Formula & Case & Functional & Remark & Equilibrium charge state with E_F = E_VBM of In0.5Ga0.5As [e] & Equilibrium charge state with E_F at the conduction band edge of In0.5Ga0.5As [e] \\
\hline
arsenic vacancy with F added, close to the interface between Al2O3 and As-terminated In0.5Ga0.5As(001) & 1.1 Å into the In0.5Ga0.5As from interface 1, the upper As-terminated (001) face of In0.5Ga0.5As against Al2O3 & HISS & one site in one model; shallow levels aren't counted & 2 & 0.00 \\